Computed values

DFT-PBE run on Pd2GeSi in No. 25 finished: E_f = -0.3 eV per atom
DFT-PBE run on LaScO3 in No. 156 (remark: doubtful: it includes the strain energy of another functional's geometry) finished: E_f = -3.3 eV per atom